First-principles data

PET-OMat-S (machine-learned potential) predicts that CuSbSe [Pmn21] (remark: without LO-TO splitting) has a top zone-centre optical mode of 188 cm⁻¹.
PET-OMat-S (machine-learned potential) predicts that ScHfCo4 intermetallic [F-43m] (remark: without LO-TO splitting) has a top zone-centre optical mode of 315 cm⁻¹.
PBEsol gives Y4Ti4Pb3Ge (yttrium titanium lead germanide) [I4mm] (remark: without LO-TO splitting) a top zone-centre optical mode of 233 cm⁻¹.
PBEsol gives Al2 Se1 Si1 [I-42d] (remark: without LO-TO splitting) a top zone-centre optical mode of 466 cm⁻¹.
MACE-MPA-0 (machine-learned potential) predicts that Pb2Sn2HgS5 [Cm] (+1.5% biaxial strain in the (010) plane) (remark: without LO-TO splitting) has a top zone-centre optical mode of 335 cm⁻¹.
PBEsol gives Cl2 Hg1 O2 Sr2 [C2/m] (-0.5% (001) biaxial strain) (remark: without LO-TO splitting) a top zone-centre optical mode of 606 cm⁻¹.
r²SCAN gives F5 K1 O1 Rb2 Zr1 [I4mm] (remark: without LO-TO splitting) a top zone-centre optical mode of 770 cm⁻¹.
r²SCAN gives KSrRhF6 (potassium strontium rhodium fluoride) [P312] (+0.5% (11-20) biaxial strain) (remark: without LO-TO splitting) a top zone-centre optical mode of 527 cm⁻¹.